DFT results

Sr2MnFeO6 in Fm-3m was studied in PBE, where its largest local spin magnetic moment μ_spin equals 3.054 Bohr magnetons. Within PBEsol, ScAlGeO in R3̄m is found to have a cell volume per atom of 16 A^3/atom. Within GLLB-SC, Sn₂PbSeTe₂ in P3m1 is found to have an electron effective mass of 0.17 m0. GeSi3 in R3 was studied in PBE, where its calculated minimum direct band gap equals 0.644 eV. Zr2SnMoS8 in P2/m was studied in rVV10, where its S-site bond length averaged over the 3 nearest neighbours equals 2.573 angstrom. MnVO₃ in R3c was studied in MACE-MPA-0 (machine-learned potential) (remark: doubtful: it relaxed to a cell whose proportions differ from the given one's by over 8%; without LO-TO splitting), where its maximum zone-center phonon frequency (no LO-TO splitting) equals 632 cm⁻¹. Tm₂Fe₁₇C₃ in R3̄m was studied in PBE, where its cell volume per atom equals 12 A^3/atom. Within PBE, Fe₅Ga₃Sn₂ in Cmcm is found to have an E_form of 0.0 eV/atom.